DFT results

compound & symmetry & system & experimental value & method & remark & result \\
\hline
monoclinic ScTaSb₂Cl₂ & P2/m & at 4 gigapascals & - & GGA-PBE & - & density of electronic states g(E) within roughly 0.2 eV on either side of the Fermi level 0.491 states/eV per atom \\
monoclinic TlAg₃Se₂ & C2/m & biaxial ε_∥ = -2.4%, (001) plane & - & r²SCAN & - & maximum first-shell bond length around selenium 2.782 Å; relative change in the (001) interplanar spacing 3.789 % \\
W6Co16Ge6Si & Fm-3m & - & - & GGA-PBE & - & E_f -0.07 eV/atom \\
AlPS4 & I-4 & - & - & GGA-PBEsol & - & conduction-band effective mass 0.72 m_0 \\
rock-salt InAs & Fm-3m & +0.8% uniaxial strain along [110] & - & GFN1-xTB (tight binding) & - & E(ε) − E(0) -0.099 meV per atom; tension-positive uniaxial stress -0.102 GPa \\
monoclinic SnSi₄CGe₄ & Cm & biaxial ε_∥ = -0.8%, (001) plane & - & r²SCAN & - & unit-cell parameter a 12.70 Å; b 3.764 Å; cell length c 9.377 Å; D_calc 4.523 g/cm³; average distance from each atom to its closest neighbor 2.232 Å; shortest Sn nearest-neighbour distance 2.234 Å \\
hexagonal ordered W₀.₅Mo₀.₅SSe & P-6m2 & - & - & GFN1-xTB (tight binding) & doubtful: it relaxed to a cell whose proportions differ from the given one's by over 8% & cell volume per atom 18.2 A^3/atom \\
InGa2P3 & Imm2 & +2% biaxial strain in the (001) plane, other dimensions held & - & MS2 & - & theoretical E_gap 1.58 eV \\
WO3 & P4/nmm & +1.5% biaxial strain in the (001) plane, other dimensions held & unstrained WO3 (P21/c): smallest direct gap 3.5 eV (direct optical gap, photoelectrochemical) & HSE06@PBE & - & theoretical minimum direct band gap 2.160 eV \\
rhombohedral BiMnO₃ & R3m & - & BiMnO3 (perovskite): density 8.43 g/cm³ (from unit-cell volume) & rev-vdW-DF2 & - & unit-cell parameter a 5.559 Å; cell length c 7.030 Å; D_calc 8.258 g/cm³; average distance from each atom to its closest neighbor 2.013 Å; minimum pair distance r_min around Bi sites 2.263 Å \\
Zn3SSeTe & P3m1 & - & - & r2SCAN0 & - & theoretical E_gap 2.24 eV \\
NiAs-type BaO & P6₃/mmc & biaxial ε_∥ = -0.5%, (0001) plane & - & r²SCAN & - & cell volume per atom 20.4 A^3/atom \\
Mg5ZnS6 & P4/mmm & - & - & MACE-MPA-0 (machine-learned potential) & - & cell volume per atom 17.6 A^3/atom \\
trigonal PbSiCSn & P3m1 & - & - & rSCAN & - & density of electronic states g(E) within roughly 0.4 eV on either side of the Fermi level 0.305 states/eV per atom \\
chalcopyrite CuGaSe₂ & - & at 2 gigapascals & CuGaSe2 (I-42d) at ambient pressure: a = 5.614 Å; CuGaSe2 (chalcopyrite, I-42d) at ambient pressure: density 5.56 g/cm³ & GGA-PBE & - & unit-cell parameter a 5.614 Å; cell length c 11.14 Å; D_calc 5.508 g/cm³; average distance from each atom to its closest neighbor 2.414 Å; shortest Ga nearest-neighbour distance 2.447 Å; maximum first-shell bond length around gallium 2.447 Å \\
MgFe11O16 & Pmm2 & - & - & r²SCAN & - & magnetic moment per atom 0.15 μB per atom \\
monoclinic PtCu₂ & C2/m & - & - & MEAM (force field) & - & cell volume per atom 13.0 A^3/atom \\
orthorhombic HfSiO₄ & Cmmm & at 6 gigapascals & HfSiO4 (hafnon, zircon type, I41/amd) at ambient pressure: density 7 g/cm³ & r²SCAN & - & unit-cell parameter a 6.268 Å; b 6.446 Å; cell length c 2.930 Å; D_calc 7.591 g/cm³; average distance from each atom to its closest neighbor 1.829 Å; average distance from the Hf site to its 6 nearest neighbors 2.037 Å \\
zinc-blende AlP & - & - & - & PET-OMAD-S (machine-learned potential) & - & cell volume per atom 20.5 A^3/atom \\
trigonal AlB₃N₃Sb & P3m1 & - & - & DFT-LDA & - & cell volume per atom 9.5 A^3/atom \\
Cd2HgZn3Te6 & P3m1 & - & - & GLLB-SC & - & theoretical E_gap 0.92 eV \\
hexagonal AuZn & P6₃/mmc & - & - & GGA-PBE & without LO-TO splitting & ω_max(Γ) 178 cm-1 \\
PtZrS₄ & - & free-standing 2D crystal & - & GGA-PBEsol & - & VBM depth below vacuum 6.00 eV \\
orthorhombic Li₂SiO₃ & Cmc2₁ & biaxial ε_∥ = -2.4%, (001) plane & - & PET-MAD-S 1.6+D3(BJ) (machine-learned potential) & - & E(ε) − E(0) 6.664 meV per atom; mean in-plane stress (negative in compression) -4.839 GPa \\